Computed values

interstitial H near the interface of HfO2 on In-terminated InP(001) (0.5 Å into the amorphous HfO2 from interface 2, the lower cation-terminated (001) face of InP against HfO2, bonded to 1 H at charge +1, bonded to 1 Hf + 1 In at charge -1) was studied in HISS (remark: one site in one model; one charge is only metastable; the defect moves or rebonds away from this site; a charge may be bound only by the small cell; the same calculation in HSE06 missed its lab check), where its transition level above valence band of InP (+1/0) equals 2.18 eV.